{"compound": "Al3CuP2S2", "space_group": "No. 31", "method": "r2SCAN", "enthalpy of formation [eV per atom]": -0.81}
{"compound": "intermetallic LuMgPd2", "space_group": "No. 194", "method": "r2SCAN", "enthalpy of formation [eV per atom]": -0.82}
{"compound": "ordered Zr0.5Ti0.5Se2", "space_group": "No. 13", "method": "r2SCAN+rVV10", "enthalpy of formation [eV per atom]": -1.41}
{"compound": "SrMg7P (strontium magnesium phosphide)", "space_group": "No. 107", "method": "r2SCAN", "enthalpy of formation [eV per atom]": -0.24}
{"compound": "AlSnSbO6", "space_group": "P312", "method": "HSE06", "enthalpy of formation [eV per atom]": -1.95}
{"compound": "Ni2P3S", "space_group": "No. 4", "method": "r2SCAN", "enthalpy of formation [eV per atom]": -0.41}
{"compound": "Ti2O3(OH)2·2H2O", "space_group": "No. 12", "method": "r2SCAN+rVV10", "enthalpy of formation [eV per atom]": -1.96}
{"compound": "ZnSe9", "space_group": "C2", "method": "r2SCAN+rVV10", "enthalpy of formation [eV per atom]": -0.11}
{"compound": "HfSnS3 (hafnium tin sulfide)", "space_group": "No. 36", "method": "r2SCAN+rVV10", "enthalpy of formation [eV per atom]": -1.26}
{"compound": "LiTlC4 (lithium thallium carbide)", "space_group": "No. 71", "method": "r2SCAN+rVV10", "enthalpy of formation [eV per atom]": 0.03}
{"compound": "SnSrGeO5", "space_group": "No. 15", "method": "HSE06", "enthalpy of formation [eV per atom]": -2.14}
{"compound": "TiPN3", "space_group": "No. 15", "system": "no spin", "method": "r2SCAN", "enthalpy of formation [eV per atom]": -1.10}
{"compound": "glaserite-type V2TmK3O8", "method": "r2SCAN", "enthalpy of formation [eV per atom]": -2.83}
{"compound": "LiUO5B", "space_group": "No. 1", "method": "PBEsol", "enthalpy of formation [eV per atom]": -2.71}
{"compound": "K3InBiAs (potassium indium bismuth arsenide)", "space_group": "No. 26", "method": "r2SCAN", "enthalpy of formation [eV per atom]": -0.53}
{"compound": "YSbTe", "space_group": "No. 129", "method": "LDA", "enthalpy of formation [eV per atom]": -1.19}
{"compound": "BiCaO2Br", "space_group": "No. 63", "method": "HSE06", "enthalpy of formation [eV per atom]": -1.96}
{"compound": "Na2MgP (sodium magnesium phosphide)", "space_group": "No. 129", "method": "PBEsol", "enthalpy of formation [eV per atom]": -0.44}
{"compound": "SrBeBiH (strontium beryllium bismuth hydride)", "space_group": "No. 156", "method": "r2SCAN+rVV10", "enthalpy of formation [eV per atom]": -0.61}
{"compound": "Sr2AlVO6 (strontium aluminum vanadium oxide)", "space_group": "No. 225", "method": "r2SCAN", "enthalpy of formation [eV per atom]": -3.12}
{"compound": "Na2CoH5 (sodium cobalt hydride)", "space_group": "No. 123", "method": "r2SCAN", "enthalpy of formation [eV per atom]": -0.23}
{"compound": "KSmSe2 (potassium samarium selenide)", "space_group": "No. 166", "method": "r2SCAN+rVV10", "enthalpy of formation [eV per atom]": -2.04}
{"compound": "LiMg2Ta3O10", "space_group": "Amm2", "method": "HSE06", "enthalpy of formation [eV per atom]": -2.89}
{"compound": "ZnTi2N MAX phase", "method": "r2SCAN", "enthalpy of formation [eV per atom]": -1.14}
{"compound": "PbBr2", "space_group": "P42/mnm", "method": "r2SCAN", "enthalpy of formation [eV per atom]": -1.04, "measured": "PbBr2 (Pnma): formation enthalpy = -66.3 kcal/mol (298 K)"}
{"compound": "TlInTe (thallium indium telluride)", "space_group": "No. 164", "method": "r2SCAN+rVV10", "enthalpy of formation [eV per atom]": -0.28}
{"compound": "La4BC5", "space_group": "No. 65", "method": "r2SCAN", "enthalpy of formation [eV per atom]": -0.34}
{"compound": "intermetallic NaZnBi", "space_group": "No. 129", "method": "r2SCAN", "enthalpy of formation [eV per atom]": -0.28}
{"compound": "Rb2W4O13 (rubidium tungsten oxide)", "space_group": "No. 57", "method": "r2SCAN", "enthalpy of formation [eV per atom]": -2.38}
{"compound": "Ba2CaPbF8 (barium calcium lead fluoride)", "space_group": "No. 123", "method": "r2SCAN", "enthalpy of formation [eV per atom]": -3.76}
{"compound": "Al2CTe", "space_group": "No. 122", "method": "HSE06", "enthalpy of formation [eV per atom]": -0.25}
{"compound": "Mg3Pt4Sb4 (magnesium platinum antimonide)", "space_group": "No. 215", "method": "r2SCAN", "enthalpy of formation [eV per atom]": -0.63}